Simulation summary

Calculations on solid Lu(C13H28N3)(C5H5)2 (C13H28N3 has SMILES CC(C)N=C([N-]C(C)C)N(C(C)C)C(C)C) (molecular crystal, space group P21/c, 4 formula units per primitive cell, hypothetical packing copied from the Y analogue) with rev-vdW-DF2 yield a mean distance between bonded lutetium and nitrogen atoms of 2.263 angstrom, a mean distance between bonded lutetium and carbon atoms of 2.602 angstrom, a shortest intermolecular C···H distance of 2.65 angstrom, a closest intermolecular H···H contact of 2.17 angstrom and a closest intermolecular C···C contact of 3.56 angstrom.
Calculations on solid Lu(hmds)(C10H9)2 (C10H9 has SMILES Cc1cc2cccc[c-]2c1) (molecular crystal, space group P21/c, 4 formula units per primitive cell, hypothetical packing copied from the Gd analogue) with rev-vdW-DF2 yield a mean distance between bonded lutetium and nitrogen atoms of 2.153 angstrom, a mean distance between bonded lutetium and carbon atoms of 2.621 angstrom, a closest intermolecular H···H contact of 2.06 angstrom, a shortest intermolecular C···H distance of 2.81 angstrom and a closest intermolecular C···C contact of 3.43 angstrom.